First-principles data

tetragonal ordered In0.5Ga0.5Cu in P4/mmm / GGA-PBEsol / atomic volume: 15.1 Å³ per atom